| Crystal | Theory | Remark | Result |
|---|---|---|---|
| monolayer WSe2 on Cr(100) | r2SCAN+rVV10 | - | unrelaxed interfacial cleavage energy 1.69 J/m^2; interlayer spacing at the contact 2.39 Å; WF of the contact 4.17 eV; change in vacuum level upon adsorption of the 2D material -0.0616 eV |
| monolayer WS2 in contact with WSi2(110) | r2SCAN+rVV10 | - | unrelaxed interfacial cleavage energy 0.618 J/m^2; interlayer spacing at the contact 2.86 Å; WF of the contact 4.34 eV; change in vacuum level upon adsorption of the 2D material 0.0285 eV |
| monolayer α-In2Se3 (tetrahedral In down) in contact with Tl(0001) | r2SCAN+rVV10 | - | unrelaxed interfacial cleavage energy 0.377 J/m^2; interlayer spacing at the contact 3.19 Å; WF of the contact 3.60 eV; change in vacuum level upon adsorption of the 2D material 1.78 eV |
| monolayer WSe2 on IrTe2 | r2SCAN+rVV10 | - | unrelaxed interfacial cleavage energy 0.330 J/m^2; interlayer spacing at the contact 3.43 Å; WF of the contact 5.09 eV; change in vacuum level upon adsorption of the 2D material -0.381 eV |
| monolayer antimonene in contact with TiN(100) | r2SCAN+rVV10 | - | unrelaxed interfacial cleavage energy 0.609 J/m^2; interlayer spacing at the contact 3.09 Å; WF of the contact 2.82 eV; change in vacuum level upon adsorption of the 2D material 0.920 eV |
| monolayer MoSi2N4 in contact with CuZn(110) | r2SCAN+rVV10 | - | unrelaxed interfacial cleavage energy 0.348 J/m^2; interlayer spacing at the contact 3.43 Å; WF of the contact 4.86 eV; change in vacuum level upon adsorption of the 2D material -0.503 eV |
| monolayer BiOCl in contact with Sc(0001) | r2SCAN+rVV10 | the sheet didn't stay whole | unrelaxed interfacial cleavage energy 5.07 J/m^2; interlayer spacing at the contact 1.81 Å; WF of the contact 3.67 eV; change in vacuum level upon adsorption of the 2D material 1.09 eV |
| monolayer GaS on Ta2Se | r2SCAN+rVV10 | - | unrelaxed interfacial cleavage energy 0.290 J/m^2; interlayer spacing at the contact 3.32 Å; WF of the contact 3.78 eV; change in vacuum level upon adsorption of the 2D material 0.140 eV |
| monolayer WSe2 in contact with Td-MoTe2 | r2SCAN+rVV10 | - | unrelaxed interfacial cleavage energy 0.273 J/m^2; interlayer spacing at the contact 3.52 Å; WF of the contact 4.64 eV; change in vacuum level upon adsorption of the 2D material 0.0379 eV |
| monolayer BiOI on Ta(111) | r2SCAN+rVV10 | the sheet didn't stay whole | unrelaxed interfacial cleavage energy 1.72 J/m^2; interlayer spacing at the contact 2.37 Å; WF of the contact 3.91 eV; change in vacuum level upon adsorption of the 2D material 0.560 eV |
| monolayer WSSe (Se side down) on NiTe2 | r2SCAN+rVV10 | - | unrelaxed interfacial cleavage energy 0.294 J/m^2; interlayer spacing at the contact 3.58 Å; WF of the contact 4.65 eV; change in vacuum level upon adsorption of the 2D material 0.586 eV |
| monolayer MoTe2 in contact with 1T-TaSe2 | r2SCAN+rVV10 | - | unrelaxed interfacial cleavage energy 0.352 J/m^2; interlayer spacing at the contact 3.38 Å; WF of the contact 4.84 eV |
| monolayer MoS2 in contact with V(100) | r2SCAN+rVV10 | the sheet didn't stay whole | unrelaxed interfacial cleavage energy 4.90 J/m^2; interlayer spacing at the contact 1.69 Å; WF of the contact 3.93 eV; change in vacuum level upon adsorption of the 2D material 1.38 eV |
| monolayer InSe in contact with Ru(10-10) | r2SCAN+rVV10 | the sheet didn't stay whole | unrelaxed interfacial cleavage energy 3.87 J/m^2; interlayer spacing at the contact 1.84 Å; WF of the contact 4.86 eV; change in vacuum level upon adsorption of the 2D material 0.350 eV |
| monolayer PtSe2 in contact with Tl(0001) | r2SCAN+rVV10 | - | unrelaxed interfacial cleavage energy 0.581 J/m^2; interlayer spacing at the contact 2.91 Å; WF of the contact 3.63 eV; change in vacuum level upon adsorption of the 2D material 1.02 eV |
| monolayer GeS in contact with Pt(100) | r2SCAN+rVV10 | the sheet didn't stay whole | unrelaxed interfacial cleavage energy 3.33 J/m^2; interlayer spacing at the contact 1.76 Å; WF of the contact 5.81 eV; change in vacuum level upon adsorption of the 2D material -1.58 eV |
| monolayer GaS in contact with Ni(100) | r2SCAN+rVV10 | - | unrelaxed interfacial cleavage energy 1.25 J/m^2; interlayer spacing at the contact 1.98 Å; WF of the contact 5.03 eV; change in vacuum level upon adsorption of the 2D material -0.633 eV |
| monolayer BiOCl in contact with MoSi2(110) | r2SCAN+rVV10 | - | unrelaxed interfacial cleavage energy 0.513 J/m^2; interlayer spacing at the contact 2.87 Å; WF of the contact 4.19 eV; change in vacuum level upon adsorption of the 2D material 0.0421 eV |
| monolayer GaTe in contact with TiC(100) | r2SCAN+rVV10 | - | unrelaxed interfacial cleavage energy 0.353 J/m^2; interlayer spacing at the contact 3.40 Å; WF of the contact 4.68 eV; change in vacuum level upon adsorption of the 2D material -0.239 eV |
| monolayer ZrNCl in contact with 1T-TaS2 | r2SCAN+rVV10 | - | unrelaxed interfacial cleavage energy 0.240 J/m^2; interlayer spacing at the contact 3.28 Å; WF of the contact 5.20 eV; change in vacuum level upon adsorption of the 2D material -0.0222 eV |
| monolayer α-In2Se3 (octahedral In down) in contact with Ta2Se | r2SCAN+rVV10 | - | unrelaxed interfacial cleavage energy 0.415 J/m^2; interlayer spacing at the contact 3.08 Å; WF of the contact 3.76 eV; change in vacuum level upon adsorption of the 2D material 0.0335 eV |
| monolayer PtS2 in contact with In(101) | r2SCAN+rVV10 | - | unrelaxed interfacial cleavage energy 0.566 J/m^2; interlayer spacing at the contact 2.83 Å; WF of the contact 3.90 eV; change in vacuum level upon adsorption of the 2D material 1.02 eV |
| monolayer GaSe in contact with Td-WTe2 | r2SCAN+rVV10 | - | unrelaxed interfacial cleavage energy 0.228 J/m^2; interlayer spacing at the contact 3.55 Å; WF of the contact 4.43 eV; change in vacuum level upon adsorption of the 2D material 0.0120 eV |
| monolayer ZrSe2 on NbS2 | r2SCAN+rVV10 | - | unrelaxed interfacial cleavage energy 0.271 J/m^2; interlayer spacing at the contact 3.28 Å; WF of the contact 6.29 eV; change in vacuum level upon adsorption of the 2D material -0.301 eV |